H2 adsorbed on methylated amorphous SiO2 (a model of SiOCH), with 2.8 Si-CH3 and 1.4 OH per nm², carrying the product of O-H* + Mo(NtBu)2(NMe2)2 → O-Mo(NtBu)2(NMe2)* + HNMe2 (surface cell area 1.45 nm²) was studied in transition-state theory on HSE06-D3(BJ)//r2SCAN+rVV10 (remark: not checked against measurements; one patch of a glass that a learned potential made; the reference surface relaxed to a lower form; the slab may have a lower form), where its log10 of the rate constant of molecular desorption in s⁻¹ (350 °C) equals 13.1 and its log10 of the rate constant of molecular desorption in s⁻¹ (450 °C) equals 13.0.